{"formula": "ordered Mg0.75Cd0.25Te", "sg": "P-43m, #215", "case": "Pt(i), ordered alloy", "xc": "r²SCAN+rVV10", "remark": "this charge state isn't settled", "Bader charge of the Pt atom in charge state +2 [e]": -0.81}